an optimally tuned hybrid (PBE-based, with a spin-orbit correction) run on Cs2AgGaCl6 [Fm-3m] finished: theoretical difference between the minimum direct gap and the fundamental gap with the optimally tuned hybrid functional = 0.00 eV